Computed values

[r2SCAN+U] V₅W₃O₂₀ in P1, triclinic: Curie temperature = 9.0 K, mean field temperature = 17 K, Curie Weiss temperature = 17 K, magnon bandwidth = 15 meV, spin wave stiffness = 20 meV Å², exchange stiffness = 0.07 pJ/m
[r2SCAN meta-GGA] Ag2Au7Al2 in Imm2: states at Fermi level with spin-orbit coupling = 0.27 per eV per atom
[r2SCAN meta-GGA] MgZr₂Rh₂ in Immm, orthorhombic: mean Bader basin volume (Mg) = 6.0 Å³, mean Bader basin volume (Zr) = 15.8 Å³, mean Bader basin volume (Rh) = 27.1 Å³
[r2SCAN+U+rVV10 shifted to the HSE06 gap] vanadium diiodide in R3̄m, rhombohedral: refractive index at 589 nm (across c) = 2.25, refractive index at 589 nm (along c) = 2.16